r2SCAN+U+rVV10 run on LiV2Br6 (space group P-31m) finished: V magnetic moment = 2.26 μB, Br magnetic moment = -0.03 μB
r²SCAN run on Sr10Ca (space group No. 12) finished: Ca magnetic moment = 0.06 μB
r2SCAN+U run on Na2NiMn2O6 (space group No. 12) finished: Ni magnetic moment = -1.65 μB, Mn magnetic moment = 2.67 μB
r2SCAN+rVV10 run on AgNb2F12 (space group P-1) finished: Ag magnetic moment = 0.62 μB
r²SCAN run on CoNi9Zn2 (space group No. 123) finished: Co magnetic moment = 2.15 μB, Zn magnetic moment = -0.03 μB
r2SCAN+U run on Yb2PdWO6 (space group No. 12) finished: Yb magnetic moment = 0.52 μB, Pd magnetic moment = 0.68 μB
r2SCAN+U run on Cs2NaNpF6 (space group No. 225) finished: Np magnetic moment = 3.43 μB
r2SCAN+rVV10 run on Cu(H2PO2)2 (space group P21/c) finished: Cu magnetic moment = 0.72 μB
r²SCAN run on NbFe4Zn (space group No. 216) finished: Nb magnetic moment = -1.03 μB, Fe magnetic moment = 2.27 μB, Zn magnetic moment = -0.10 μB
r2SCAN+rVV10 run on RbTlPuCl6 (space group No. 163) finished: Pu magnetic moment = 3.86 μB
r2SCAN+U+rVV10 run on Tl3VCl6 (space group P21/c) finished: V magnetic moment = 1.76 μB
r2SCAN+U run on Ba2CuMgCr2F14 (space group No. 15) finished: Cu magnetic moment = -0.77 μB, Cr magnetic moment = 2.39 μB